Within PBEsol + Landauer transport, two hcp ruthenium(0001) electrodes joined by 12.3 hydrogen atoms per square nanometre (bottom-up layer sequence, 0° between close-packed rows) (remark: the same calculation in r2SCAN missed its lab check on sharp joins of pure metals; an idealized interface) is found to have a specific resistance of 0.112 fΩ m², a mean electron reflection probability of 15.9 % and a G/A (Landauer) of 1.421 ×10¹⁵ S/m².